- HgCu4 [I4/m]: PET-OMAD-S (machine-learned potential) bulk modulus B$_{0}$ 138 GPa
- F2 I1 La1 [R-3m]: HSE06+D3 calculated minimum direct band gap 4.789 eV
- titanium monosilicide [P4/mmm], with the lattice vectors of TiAl: rev-vdW-DF2 lowest zone-center optical phonon frequency (negative if imaginary) 140.0 cm-1
- Br2 Cs4 F1 H1 [P2/m]: r²SCAN average electronic part of the relative permittivity 2.562, n$_{∞}$ (orientational average) 1.601
- monoclinic nitrogen dioxide, 4 GPa: r²SCAN+D3(BJ) maximum first-shell N–neighbour separation r$_{max}$ 1.184 Å, relative change in volume ΔV/V$_{0}$ -16.95 %
- Mo1 O8 Pb1 Sr1 W1 [I-4], with the lattice vectors of BaSrWMoO$_{8}$: HSE06+BSE ground-state direct-exciton binding energy 1.331 eV, photon energy of the first optically allowed exciton resonance 3.718 eV, refractive index at 589 nm including excitonic effects 2.188
- ordered SrS$_{0.25}$Se$_{0.75}$ [Pmmm], with the lattice vectors of Ba$_{4}$SSe$_{3}$: HSE calculated minimum direct band gap 3.183 eV
- YHfPt4Ge2 [P-6m2]: MS2 electronic density of states near the Fermi level (within about 0.2 eV) 0.190 states/eV per atom
- Ag1 F6 Fr2 Ga1 [Fm-3m]: PET-MAD-S 1.6 (machine-learned potential) cell volume per atom 18.2 Å³/atom
- Au2 Cs2 S4 Ti1 [C222]: GGA-PBEsol cell volume per atom 26.1 Å³/atom
- CaCd5P4 [P-3m1]: DFT-LDA E$_{form}$ -0.28 eV per atom
- BaLaTe2 [R-3m], +2% biaxial strain in the (0001) plane, other dimensions held: HSEsol+SOC calculated energy gap 0.00 eV
- ordered PtS$_{0.6}$SeTe$_{0.4}$ [P3m1], -3% (0001) biaxial strain, out-of-plane dimension fixed: r²SCAN+rVV10 calculated energy gap 0.00 eV
- HfPd5 [Cmmm], on the lattice of VPd5: r²SCAN electronic density of states near the Fermi level (within about 0.2 eV) 0.383 states/eV per atom
- ordered Hg$_{0.5}$Zn$_{0.5}$Te [P-4m2]: GGA-PBEsol (remark: without LO-TO splitting) highest Γ-point phonon frequency 178 cm-1
- Au1 Ba2 P1 [R-3m]: GGA-PBEsol (remark: doubtful) m$_{h}$* (harmonic average over directions) 1.905 m₀
- B11 TiAu [P4/nmm], +1.6% uniaxial deformation along [001]: GGA-PBEsol (remark: without LO-TO splitting) highest Γ-point phonon frequency 287 cm-1
- As1 Cu2 [Fm-3m], with the lattice vectors of Rh$_{2}$As: r²SCAN electronic density of states near the Fermi level (within about 0.2 eV) 0.393 states/eV per atom, Fermi velocity averaged over the Fermi surface 8.000 10⁵ m/s, unscreened plasma energy averaged over polarisation directions 6.694 eV, (ρλ)_avg over directions 9.176 10⁻¹⁶ Ω m²
- As2 Bi1 P1 S6 [Pm]: r²SCAN+D3(BJ) E$_{form}$ -0.22 eV per atom
- ordered Sn$_{0.5}$Ge$_{0.5}$ [P3m1], 4.5 GPa: DFT-LDA electronic density of states near the Fermi level (within about 0.2 eV) 0.117 states/eV per atom
- AlB2-type hafnium diboride, +2.25% (10-10) biaxial strain, out-of-plane dimension fixed: HSE (remark: without LO-TO splitting) highest Γ-point phonon frequency 817 cm-1
- vacancy-ordered double perovskite Rb2PtBr6 [Fm-3m]: GGA-PBEsol lowest zone-center optical phonon frequency (negative if imaginary) 20.42 cm-1
- Y2InSi [Amm2]: r²SCAN+rVV10 (remark: doubtful) Fermi velocity averaged over the Fermi surface 3.708 10⁵ m/s
- zirconium(IV) sulfide [R-3m]: r²SCAN+D3(BJ)+SOC cell volume per atom 23.3 Å³/atom